Computed values

We ran PBEsol on tetragonal TaVCo (P4/nbm, tetragonal) and found that its average DOS within approximately ±0.4 eV of the Fermi level is 1.092 states/eV per atom.

We ran HSE06+D3(BJ) on P substituting for Se in 2H-NbSe2 (P63/mmc) (1 in 36) (remark: doubtful: the cells may differ in a second way, such as a distortion that only some of them made, so their differences needn't come from the stated change) and found that its average DOS within approximately ±0.4 eV of the Fermi level is 0.409 states/eV per atom.